Simulation summary

bare Ge(100) p(2×2) surface with tilted dimers, surface Ge atom (bonded to 3 Ge, and to C of the adsorbate; 0.7 Å below the adsorbate-free surface's top heavy atom) beside reacted W(CO)6 (split into C5O5W (on Ge) and CO (on Ge)), coverage = 0.78/nm2 by HSE06 ΔSCF on r²SCAN+rVV10 geometries (remark: its lab check passed, but had no case like this; a 3p hole stands in for the 3d one; other products may be lower) => core-level Ge 3d5/2 binding energy (from the vacuum level of the adsorbate-free surface, calibrated to one measured line) 34.47 eV, core-level Ge 3d5/2 binding-energy shift (relative to the substrate's own line) 0.65 eV
the reactant complex of the gas-phase protolysis CuCl + CH3CH2OH → Cu(CH3CH2O) + HCl, singlet by ωB97X-D3(BJ) => H-Cl distance (bond that the reaction forms) 4.55 Å, H-Cl Mayer bond order (bond that the reaction forms) 0.00
Nb(N(CH<sub>3</sub>)<sub>2</sub>)5(g) + CH<sub>3</sub>OH(g) → Nb(N(CH<sub>3</sub>)<sub>2</sub>)4(CH<sub>3</sub>O)(g) + HN(CH<sub>3</sub>)<sub>2</sub>(g) by ωB97X-D3(BJ) => activation entropy at 298 K and 1 bar (from separated reactants, singlet path) -194.4 J/(mol K), zero-point contribution to the activation enthalpy (from separated reactants, singlet path) 2.4 kJ/mol
reaction Al(CH<sub>3</sub>)<sub>2</sub>Cl* → Al(CH<sub>3</sub>)Cl* + CH<sub>3</sub>* on Al/Sc-terminated Al<sub>3</sub>Sc(111) precovered with 3.0 (Cp) per nm², lateral cell area: 2.03 nm² by optB88-vdW//rev-vdW-DF2 (remark: the same calculation in rev-vdW-DF2 missed its lab check on clean surfaces' barriers; the surface itself rearranges; may include a further rebuilding of the surface; any barrier to entering the layer is left out) => energy of the transition state relative to the gas-phase reactant -0.11 eV
NbCl5 adsorbed on bare CoSi2(111), ending in a Si-Co-Si trilayer, coverage 0.91 per nm², reacted: split into NbCl3 (on Co and Si) and 2 × Cl (on Si), 2 Nb-Cl bonds opened by r²SCAN+rVV10 (remark: not checked against measurements; other products may be lower) => reactive adsorption energy from the gas (negative if exothermic) -3.08 eV
zinc-blende InP [F-43m], Se on P's site next to a vacancy of In, charge -1, spin 1/2, about Cs symmetry, nucleus: In with 4 P at 2.54 to 2.57 Å, 2.55 Å from the atom with the most spin, mean of 2 alike by DD-PBE0 on HSE06 geometries => net spin on the atom (in its Voronoi cell) 0.005 electrons
amorphous Al<sub>2</sub>O<sub>3</sub> with 9.9 HBr nm⁻² adsorbed on the clean surface, A = 1.11 nm² per surface cell by r²SCAN+rVV10 (remark: a rebuilt layer, which a real surface needn't reach; one patch of a glass that a learned potential made) => mean Bader charge (added Br bonded to 1 Al) -0.78 e, mean Br-Al bond length (added Br bonded to 1 Al) 2.296 Å
gaseous TeMe(NEt2)⁻, doublet, in loosely held pieces, anion of: (diethylamido)(methyl)tellurium by ωB97X-D3(BJ) => shortest Te-C distance 2.164 Å, Te-N distance 4.478 Å